diamond cubic silicon, Pd_Si, charge 0, atom: Si with 3 Si at 2.36 to 2.38 Å and 1 Pd at 2.37 Å, 2.4 Å from the defect by r²SCAN ΔSCF (remark: such values missed their lab check; the ground state's spin is unsure; one k-point can split like atoms by about 0.3 eV; the frozen core may make Si's shifts 10 to 20% too large) -> initial-state contribution to the Si 2p core-level shift relative to the perfect crystal 0.38 eV
SiO2 on Si(001) (model 2), Si atom (bonded to 1 H at 1.49 Å, 1 O at 1.63 Å and 2 Si at 2.29 to 2.32 Å; bonded to the added H; 2.3 Å into the Si from the interface) at an O vacancy with added H (charge 0; spin moment 1 μB; 1.1 Å into the Si from the interface) in a stack by PBEsol ΔSCF on HSE06 geometries (remark: atoms' shifts narrowly missed their lab check; one small model of the interface; the passivant doesn't stay bonded at the defect; the frozen core made Si's shifts 12% too large in test molecules) -> Si 2p initial-state shift referenced to the same atom without the defect -0.63 eV, core-hole screening contribution to the Si 2p shift with respect to the same atom in the absence of the defect 0.32 eV